Computed values

Calculations on CsK3F4 (Pm-3m) with DFT (r2SCAN) yield a ΔE_mix vs. Fm-3m CsF and Fm-3m KF of 57.77 meV atom⁻¹.

Calculations on Cs7KF8 (Fm-3m) with DFT (r2SCAN) yield a ΔE_mix vs. Fm-3m CsF and Fm-3m KF of 15.57 meV atom⁻¹.